DFT results

Within r2SCAN + spin-orbit coupling, Zr₂Cr₃Mn (No. 12) is found to have a Mn orbital magnetic moment (spin quantization axis along b) of 0.007 μB and an orbital moment per Mn atom for M ∥ [−0.44 0 1] of 0.003 μB.

BaYPt₂ (No. 123) was studied in DFT (r2SCAN), where its EFG tensor eigenvalue V_zz for Pt equals -3.81 ×10²¹ V/m² and its asymmetry parameter of the electric field gradient at Pt equals 0.00.